antiparallel bilayer of CdI2-type ZnCl2 on HfS2 sliding from AbC AcB to AbC BaC stacking, stacking sequence read from the bottom up, capital letters denote anions, lattice-matched by strain by optB86b-vdW (remark: not checked against measurements) => in-plane lattice constant 3.585 angstrom, change in electrostatic potential difference across the slab (vacuum above minus vacuum below) -38.8 mV, switchable 2D polarization (half the absolute change in out-of-plane dipole moment per unit area) 0.172 pC/m, interlayer shear strength τ_s out of AbC AcB stacking 302 MPa
bare Al(111) surface, surface Al atom (bonded to 6 Al, and to Cl and Ta of the adsorbate; 0.3 Å above the adsorbate-free surface's top heavy atom) beside the adsorbed product of the step TaCl5 → TaCl4* + Cl*, coverage = 0.91/nm2 by r2SCAN on r2SCAN+rVV10 geometries (remark: the product may have lower forms) => ground-state QTAIM charge of Al 0.71 e, Q_Bader of Al (final state, incl. core-hole charge) -0.52 e
adsorbed Rh monomer on fully F-capped Si(111) (one F per topmost Si) by HSE06//r2SCAN+rVV10 (remark: the same calculation in r2SCAN+rVV10 missed its lab check on barriers; the adatom is metastable, as it's lower once it enters or rearranges the surface; it may sink or react before it hops; it lies within the top layers, so is no ordinary adatom; the saddle lies beneath the surface; may depend on the cell and k-mesh; an idealized termination) => E_d (hopping, easiest direction) 0.304 eV
gallium vacancy in the vicinity of the interface between a pseudomorphic Al₀.₂₅Ga₀.₇₅N layer and GaN(0001), 1.0 Å from interface 2 into the Al₀.₂₅Ga₀.₇₅N facing the N-polar (000-1) face of GaN, bonded to 4 N by HSE (remark: one site in one model; shallow levels aren't counted; the defect moves or rebonds away from this site) => energetically favoured charge state with E_F at the top of the GaN valence band 4 e, thermodynamically stable charge state at E_F = E_CBM in GaN -3 e